DFT results

At the PBEsol+DMFT level, the (100) face of LaNiGeN in P4/nmm (5.7 Å thick film) shows a maximum PM-phase persistent d-shell moment of 0.084 μB, a largest instantaneous d-shell magnetic moment of 1.001 μB and a QP mass enhancement of 1.220.
At the PBEsol+DMFT level, MnCo2Ge in P4/mmm shows a maximum PM-phase persistent d-shell moment of 3.410 μB and a largest instantaneous d-shell magnetic moment of 3.587 μB.
According to PBEsol+DMFT, a neutral S vacancy (site 4 of 4) in VMo2TaS8 in P-6m2 (36-atom cell) has a maximum PM-phase persistent d-shell moment of 0.763 μB and a largest instantaneous d-shell magnetic moment of 1.914 μB.
At the PBEsol+DMFT level, A15 Cr3Rh shows a maximum PM-phase persistent d-shell moment of 0.548 μB and a largest instantaneous d-shell magnetic moment of 2.116 μB.
According to PBEsol+DMFT, Cr_Mg in zincblende MgSe (3.7% Cr doping) has a maximum PM-phase persistent d-shell moment of 3.917 μB and a largest instantaneous d-shell magnetic moment of 3.972 μB.
According to PBEsol+DMFT, Zr5MnSb2 in I4/mcm has a maximum PM-phase persistent d-shell moment of 1.233 μB, a largest instantaneous d-shell magnetic moment of 2.362 μB and a QP mass enhancement of 1.468.
According to PBEsol+DMFT, Hf_V in VZn7 in Fm-3m (on 1 of 4 sublattice sites) has a maximum PM-phase persistent d-shell moment of 1.666 μB and a largest instantaneous d-shell magnetic moment of 2.547 μB.
According to PBEsol+DMFT, CoTeI in Pmmn has a maximum PM-phase persistent d-shell moment of 0.184 μB and a largest instantaneous d-shell magnetic moment of 1.356 μB.
According to PBEsol+DMFT, a neutral Mn-on-Fe antisite in MnFeB2 in Amm2 (24-atom cell) has a maximum PM-phase persistent d-shell moment of 1.485 μB and a largest instantaneous d-shell magnetic moment of 2.350 μB.
At the PBEsol+DMFT level, Pd_Cu in CuMoO4-III in P-1 (on 1 of 4 sublattice sites) (remark: not the ground state) shows a maximum PM-phase persistent d-shell moment of 0.866 μB and a largest instantaneous d-shell magnetic moment of 1.537 μB.
At the PBEsol+DMFT level, the (010) face of Co2P2O7 in P21/c (9.7 Å thick film) (remark: not the ground state) shows a maximum PM-phase persistent d-shell moment of 2.939 μB and a largest instantaneous d-shell magnetic moment of 2.951 μB.
At the PBEsol+DMFT level, the (10-11) face of YMn6Ge6 in P6/mmm (3.9 Å thick film) shows a maximum PM-phase persistent d-shell moment of 3.717 μB and a largest instantaneous d-shell magnetic moment of 3.836 μB.